Simulation summary

HSE06 run on 4H-SiC (P63mc, no. 186), defect pair of the Si vacancy and interstitial F, 4H polytype, charge 0, spin 3/2, on the hexagonal site of Si, about Cs symmetry, nucleus: C with 4 Si at 1.87 to 1.89 Å, 2.86 Å from the atom with the most spin, mean of 2 alike (remark: a state with opposed spins is lower; not HSE06's ground state) finished: principal ¹³C hyperfine value (smallest in size) = 6.27 MHz, principal ¹³C hyperfine value (middle in size) = 6.32 MHz, principal ¹³C hyperfine value (largest in size) = 10.8 MHz, core-polarization part of the isotropic ¹³C hyperfine coupling = -1.34 MHz